- Ru4FeAl5 (P4/mmm, no. 123): PBEsol lowest zone-center optical phonon frequency (negative if imaginary) 88.35 cm-1
- Ti4MoN4 (I4/m): PET-MAD-S 1.6 (machine-learned potential) lowest zone-center optical phonon frequency (negative if imaginary) 150.7 cm-1
- MnNiSn (F-43m, no. 216): PBEsol lowest zone-center optical phonon frequency (negative if imaginary) 185.6 cm-1
- Ti4SnTe8 (F-43m, no. 216): SevenNet-l3i5 (machine-learned potential) lowest zone-center optical phonon frequency (negative if imaginary) 24.13 cm-1
- RbLiWO4 (I-4, no. 82): MACE-MPA-0 (machine-learned potential) lowest zone-center optical phonon frequency (negative if imaginary) 50.34 cm-1
- Ti3WCo2 (P4/mmm): PBEsol lowest zone-center optical phonon frequency (negative if imaginary) 94.02 cm-1
- V2CuGa (P2_1/m, no. 11): PET-OMat-S (machine-learned potential) lowest zone-center optical phonon frequency (negative if imaginary) 70.70 cm-1
- RbO8 (C2/m, no. 12): PBEsol lowest zone-center optical phonon frequency (negative if imaginary) -65.43 cm-1
- LaNiRuGe2 (I-4m2, no. 119): PBEsol lowest zone-center optical phonon frequency (negative if imaginary) 122.9 cm-1
- Al4NP3 (R3m, no. 160): PBEsol lowest zone-center optical phonon frequency (negative if imaginary) 78.07 cm-1
- GaAlB2P4 (Cm, no. 8): PBEsol lowest zone-center optical phonon frequency (negative if imaginary) 95.68 cm-1
- NaLuPo2 (R-3m, no. 166): PBEsol lowest zone-center optical phonon frequency (negative if imaginary) 68.99 cm-1, one-third of the trace of the high-frequency dielectric tensor 9.566, directionally averaged long-wavelength refractive index 3.093
- Sc3GeTe2 (C2/c, no. 15): PBEsol lowest zone-center optical phonon frequency (negative if imaginary) 67.25 cm-1
- BaZnSe2 (P4_2/m, no. 84): PET-OMat-S (machine-learned potential) lowest zone-center optical phonon frequency (negative if imaginary) 45.42 cm-1
- Zr2NbSe6 (C2/m, no. 12): rVV10 lowest zone-center optical phonon frequency (negative if imaginary) 53.20 cm-1
- Sc3BiTe2 (Immm): PET-OMat-S (machine-learned potential) lowest zone-center optical phonon frequency (negative if imaginary) 38.15 cm-1